DFT results

Crystal	Case	Theory	Remark	Result
a-InGaZnO4 (low density, 5.53 g/cc)	O atom (bonded to 1 In and 2 Ga; 2.76 Å from the defect) (the lower in coupling of 2 such) at an O vacancy holding two H (charge +2; as one H on metal and a hydroxyl; the missing O was bonded to 2 In, 1 Ga and 1 Zn; nearest metals Ga at 1.7 Å, Zn at 2.0 Å, In at 2.6 Å, In at 2.9 Å and Ga at 3.1 Å)	LAK on r2SCAN geometries	such values missed their lab check; a learned potential made the glass	C_Q(¹⁷O) 5.13 MHz
amorphous In-Ga-Zn oxide (In:Ga:Zn = 2:1:3)	O atom (bonded to 2 In and 2 Zn; 3.03 Å from the defect) at interstitial H (charge -1; as H on metal; nearest metals In at 1.8 Å, In at 2.5 Å, In at 2.9 Å, In at 3.2 Å and Zn at 3.3 Å)	HSE06 on r2SCAN geometries	such values missed their lab check; a learned potential made the glass; usually not the lowest form at this charge	C_Q(¹⁷O) 2.09 MHz
amorphous oxide with a metal composition of In:Ga:Zn = 3:1:2	O atom (bonded to 1 Ga and 2 Zn; 3.00 Å from the defect) at an O vacancy holding one H (charge -1; as H on metal; the missing O was bonded to 2 In and 2 Zn; nearest metals In at 1.3 Å, In at 1.7 Å, In at 2.8 Å, Zn at 3.8 Å and Ga at 3.8 Å)	LAK on r2SCAN geometries	such values missed their lab check; a learned potential made the glass; metals trap two of the electrons, and in HSE06 such forms are almost never as stable as charge +1; the sign means little, as η is near 1	C_Q(¹⁷O) 4.37 MHz
amorphous oxide with a metal composition of In:Ga:Zn = 2:1:1	O atom (bonded to 2 In and 2 Ga at 1.86 to 2.24 Å), defect-free, quenched sample 1	r2SCAN with semicore states	such values missed their lab check; a learned potential made the glass	C_Q(¹⁷O) 2.81 MHz
amorphous oxide with a metal composition of In:Ga:Zn = 1:1:4	O atom (bonded to 1 In and 3 Zn at 1.95 to 2.26 Å), defect-free, quenched sample 4	DFT (r2SCAN)	such values missed their lab check; a learned potential made the glass	C_Q(¹⁷O) -2.14 MHz; quadrupolar asymmetry parameter ηQ 0.39
a-GaZnO (Ga:Zn = 1:2)	O atom (bonded to 1 Ga and 2 Zn; 3.75 Å from the defect) at an O vacancy (charge 0; the missing O was bonded to 1 Ga and 2 Zn; nearest metals Zn at 1.4 Å, Ga at 1.5 Å, Zn at 2.2 Å, Ga at 3.2 Å and Ga at 3.5 Å)	LAK on r2SCAN geometries	such values missed their lab check; a learned potential made the glass	C_Q(¹⁷O) 5.43 MHz
a-InZnO (In:Zn = 1:3)	O atom (bonded to 4 Zn; 3.62 Å from the defect) at interstitial H (charge +1; as a hydroxyl; nearest metals Zn at 2.4 Å, Zn at 2.5 Å, Zn at 2.5 Å, Zn at 2.5 Å and In at 2.6 Å)	DFT (r2SCAN)	such values missed their lab check; a learned potential made the glass	C_Q(¹⁷O) 3.10 MHz; quadrupolar asymmetry parameter ηQ 0.81
amorphous oxide with a metal composition of In:Ga:Zn = 1:1:2	O atom (bonded to 2 Ga and 1 Zn at 1.84 to 1.95 Å), defect-free, quenched sample 2	DFT (r2SCAN)	such values missed their lab check; a learned potential made the glass	C_Q(¹⁷O) 4.94 MHz; quadrupolar asymmetry parameter ηQ 0.24
amorphous oxide with a metal composition of In:Ga:Zn = 3:1:1	O atom (bonded to 3 In and 1 Zn; 3.36 Å from the defect) at interstitial H (charge -1; as H on metal; nearest metals In at 1.9 Å, In at 2.1 Å, In at 2.9 Å, In at 3.2 Å and In at 3.7 Å)	DFT (r2SCAN)	such values missed their lab check; a learned potential made the glass; usually not the lowest form at this charge; includes a lasting rearrangement of the glass	C_Q(¹⁷O) -2.50 MHz; quadrupolar asymmetry parameter ηQ 0.49
amorphous oxide with a metal composition of In:Ga:Zn = 2:2:1	O atom (bonded to 1 In and 2 Ga; 2.22 Å from the defect) at interstitial H (charge -1; as a hydroxyl; nearest metals Ga at 2.7 Å, In at 2.7 Å, In at 2.8 Å, In at 2.9 Å and In at 3.1 Å)	LAK on r2SCAN geometries	such values missed their lab check; a learned potential made the glass; metals trap two of the electrons, and in HSE06 such forms are almost never as stable as charge +1	C_Q(¹⁷O) 4.94 MHz
amorphous oxide with a metal composition of In:Ga:Zn = 4:2:3	O atom (bonded to 3 In; 2.86 Å from the defect) at an O vacancy (charge +2; the missing O was bonded to 3 In; nearest metals In at 2.3 Å, In at 2.4 Å, In at 2.7 Å, Ga at 3.0 Å and Zn at 3.1 Å)	LAK on r2SCAN geometries	such values missed their lab check; a learned potential made the glass; includes a lasting rearrangement of the glass	C_Q(¹⁷O) 4.97 MHz
amorphous In2O3	O atom (bonded to 3 In at 2.04 to 2.24 Å), defect-free, quenched sample 2	DFT (r2SCAN)	such values missed their lab check; a learned potential made the glass	C_Q(¹⁷O) -4.01 MHz; quadrupolar asymmetry parameter ηQ 0.65
a-InZnO (In:Zn = 1:1)	O atom (bonded to 2 In and 2 Zn; 2.79 Å from the defect) at interstitial H (charge +1; as a hydroxyl; nearest metals Zn at 2.3 Å, Zn at 2.5 Å, In at 2.7 Å, Zn at 2.7 Å and In at 2.9 Å)	LAK on r2SCAN geometries	such values missed their lab check; a learned potential made the glass; includes a lasting rearrangement of the glass	C_Q(¹⁷O) 2.78 MHz
amorphous oxide with a metal composition of In:Ga:Zn = 4:1:1	O atom (bonded to 1 In and 2 Zn; 2.62 Å from the defect) at interstitial H (charge -1; as a hydroxyl; nearest metals Zn at 2.2 Å, In at 2.4 Å, In at 2.6 Å, Ga at 2.7 Å and Zn at 3.2 Å)	LAK on r2SCAN geometries	such values missed their lab check; a learned potential made the glass; the structure isn't a minimum in HSE06; metals trap two of the electrons, and in HSE06 such forms are almost never as stable as charge +1; includes a lasting rearrangement of the glass	C_Q(¹⁷O) 4.39 MHz
amorphous In-Ga-Zn oxide (In:Ga:Zn = 5:1:6)	O atom (bonded to 3 In; 3.54 Å from the defect) at an O vacancy holding one H (charge +1; as H on metal; the missing O was bonded to 4 In; nearest metals In at 1.9 Å, In at 2.3 Å, In at 2.3 Å, In at 2.4 Å and In at 3.8 Å)	DFT (r2SCAN)	such values missed their lab check; a learned potential made the glass	C_Q(¹⁷O) 3.19 MHz; quadrupolar asymmetry parameter ηQ 0.39
amorphous In-Zn oxide (In:Zn = 5:1)	O atom (bonded to 1 In and 2 Zn; 2.65 Å from the defect) at interstitial H (charge -1; as a hydroxyl; nearest metals Zn at 2.4 Å, Zn at 2.5 Å, In at 2.7 Å, In at 2.7 Å and In at 3.5 Å)	HSE06 on r2SCAN geometries	such values missed their lab check; a learned potential made the glass; it may ionize in a larger cell; metals trap two of the electrons, and in HSE06 such forms are almost never as stable as charge +1; includes a lasting rearrangement of the glass	C_Q(¹⁷O) 4.99 MHz
amorphous In-Ga-Zn oxide (In:Ga:Zn = 10:1:1)	O atom (bonded to 2 In, 1 Ga and 1 Zn at 1.86 to 2.57 Å), defect-free, quenched sample 1	r2SCAN with semicore states	such values missed their lab check; a learned potential made the glass	C_Q(¹⁷O) 2.35 MHz
amorphous Ga-Zn oxide (Ga:Zn = 5:1)	O atom (bonded to 2 Ga and 1 Zn; 3.02 Å from the defect) at interstitial H (charge +1; as a hydroxyl; nearest metals Ga at 2.5 Å, Ga at 2.5 Å, Zn at 2.5 Å, Zn at 2.5 Å and Ga at 2.6 Å)	HSE06 on r2SCAN geometries	such values missed their lab check; a learned potential made the glass; includes a lasting rearrangement of the glass	C_Q(¹⁷O) 5.32 MHz
a-InZnO (In:Zn = 1:5)	O atom (bonded to 1 In and 3 Zn; 3.87 Å from the defect) at interstitial H (charge +1; as a hydroxyl; nearest metals Zn at 2.4 Å, Zn at 2.5 Å, Zn at 2.6 Å, Zn at 2.6 Å and Zn at 2.7 Å)	LAK on r2SCAN geometries	such values missed their lab check; a learned potential made the glass; includes a lasting rearrangement of the glass	C_Q(¹⁷O) -1.46 MHz
amorphous In-Ga-Zn oxide (In:Ga:Zn = 1:3:2)	O atom (bonded to 1 In, 1 Ga and 1 Zn; 2.50 Å from the defect) at an O vacancy holding one H (charge -1; as H on metal; the missing O was bonded to 1 In, 1 Ga and 2 Zn; nearest metals Ga at 1.5 Å, Zn at 1.9 Å, Zn at 2.6 Å, In at 2.7 Å and Ga at 3.6 Å)	LAK on r2SCAN geometries	such values missed their lab check; a learned potential made the glass; it may ionize in a larger cell; metals trap two of the electrons, and in HSE06 such forms are almost never as stable as charge +1	C_Q(¹⁷O) 4.20 MHz
a-InGaO (In:Ga = 3:1)	O atom (bonded to 3 In; 3.59 Å from the defect) at an O vacancy holding two H (charge +2; as one H on metal and a hydroxyl; the missing O was bonded to 1 In and 2 Ga; nearest metals In at 1.8 Å, Ga at 1.8 Å, Ga at 2.7 Å, Ga at 2.9 Å and Ga at 3.5 Å)	LAK on r2SCAN geometries	such values missed their lab check; a learned potential made the glass	C_Q(¹⁷O) 2.43 MHz
amorphous oxide with a metal composition of In:Ga:Zn = 1:3:6	O atom (bonded to 1 Ga and 2 Zn; to 1 In, 1 Ga and 2 Zn without the defect; 2.91 Å from the defect) at interstitial H (charge -1; as H on metal; nearest metals Zn at 1.6 Å, Zn at 1.6 Å, In at 2.7 Å, Zn at 3.1 Å and Zn at 3.2 Å)	HSE06 on r2SCAN geometries	such values missed their lab check; a learned potential made the glass; usually not the lowest form at this charge; includes a lasting rearrangement of the glass	C_Q(¹⁷O) 3.85 MHz
a-InGaO (In:Ga = 1:2)	O atom (bonded to 1 In and 2 Ga; 3.52 Å from the defect) at an O vacancy holding one H (charge +1; as H on metal; the missing O was bonded to 4 In; nearest metals In at 2.1 Å, In at 2.2 Å, In at 2.3 Å, Ga at 3.3 Å and In at 3.6 Å)	HSE06 on r2SCAN geometries	such values missed their lab check; a learned potential made the glass	C_Q(¹⁷O) 6.62 MHz